Simulation summary

amorphous ternary oxide containing indium and gallium in a mole ratio of 1 to 2, O atom (bonded to 2 In and 2 Ga; 3.30 Å from the defect) at an O vacancy holding one H (charge +1; as H on metal; the missing O was bonded to 2 In and 1 Ga; nearest metals Ga at 1.9 Å, In at 2.2 Å, In at 2.4 Å, Ga at 3.0 Å and Ga at 3.4 Å) / HSE06 on r²SCAN geometries (remark: such values missed their lab check; a learned potential made the glass) / oxygen-17 quadrupolar coupling C_Q 2.40 MHz
InGaZnO4 (amorphous, quench rate = 270 K/ps), O atom (bonded to 2 In and 2 Zn; 2.47 Å from the defect) at interstitial H (charge -1; as H on metal; nearest metals Ga at 1.6 Å, Zn at 2.3 Å, Zn at 2.5 Å, In at 3.1 Å and Ga at 3.1 Å) / HSE06 on r²SCAN geometries (remark: such values missed their lab check; a learned potential made the glass; usually not the lowest form at this charge) / oxygen-17 quadrupolar coupling C_Q -2.03 MHz
amorphous Ga2O3, O atom (bonded to 3 Ga; 2.68 Å from the defect) (the higher in coupling of 2 such) at an O vacancy holding one H (charge -1; as H on metal; the missing O was bonded to 3 Ga; nearest metals Ga at 1.6 Å, Ga at 1.6 Å, Ga at 2.1 Å, Ga at 3.3 Å and Ga at 3.4 Å) / HSE06 on r²SCAN geometries (remark: such values missed their lab check; a learned potential made the glass; metals trap two of the electrons, and in HSE06 such forms are almost never as stable as charge +1) / oxygen-17 quadrupolar coupling C_Q 6.81 MHz
amorphous InGaZnO_x (In/Ga/Zn molar ratio 2/2/1), O atom (bonded to 3 Ga at 1.87 to 1.91 Å), quenched, defect-free, sample ID 8 / HSE06 on r²SCAN geometries (remark: such values missed their lab check; a learned potential made the glass) / oxygen-17 quadrupolar coupling C_Q 5.49 MHz
amorphous InGaZnO_x (In/Ga/Zn molar ratio 4/1/1), O atom (bonded to 3 In and 1 Zn; 2.64 Å from the defect) at interstitial H (charge -1; as a hydroxyl; nearest metals Zn at 2.3 Å, In at 2.5 Å, In at 2.6 Å, In at 2.6 Å and In at 2.8 Å) / DFT (r2SCAN) (remark: such values missed their lab check; a learned potential made the glass; it may ionize in a larger cell; metals trap two of the electrons, and in HSE06 such forms are almost never as stable as charge +1) / oxygen-17 quadrupolar coupling C_Q 3.05 MHz / quadrupolar asymmetry parameter ηQ 0.60
amorphous InGaZnO_x (In/Ga/Zn molar ratio 1/1/4), O atom (bonded to 2 In and 1 Zn; 3.61 Å from the defect) at interstitial H (charge +1; as a hydroxyl; nearest metals Zn at 2.4 Å, Zn at 2.4 Å, Zn at 2.5 Å, Zn at 2.7 Å and Zn at 2.8 Å) / LAK on r²SCAN geometries (remark: such values missed their lab check; a learned potential made the glass) / oxygen-17 quadrupolar coupling C_Q 4.33 MHz
amorphous InGaZnO_x (In/Ga/Zn molar ratio 1/3/2), O atom (bonded to 1 Ga and 2 Zn; 3.09 Å from the defect) at an O vacancy (charge 0; the missing O was bonded to 1 In, 1 Ga and 1 Zn; nearest metals Zn at 1.7 Å, In at 2.0 Å, Ga at 2.6 Å, Zn at 3.2 Å and Ga at 3.6 Å) / DFT (r2SCAN) (remark: such values missed their lab check; a learned potential made the glass) / oxygen-17 quadrupolar coupling C_Q 5.02 MHz / quadrupolar asymmetry parameter ηQ 0.81
amorphous InGaZnO_x (In/Ga/Zn molar ratio 5/1/6), O atom (bonded to 3 In and 1 Zn at 2.03 to 2.29 Å), quenched, defect-free, sample ID 1 / DFT (r2SCAN) (remark: such values missed their lab check; a learned potential made the glass) / oxygen-17 quadrupolar coupling C_Q 3.41 MHz / quadrupolar asymmetry parameter ηQ 0.68